{"compound": "Ni1 O3 Zn1", "space_group": "R-3, rhombohedral", "method": "r2SCAN+U", "ρ_calc [g/cm^3]": 6.10}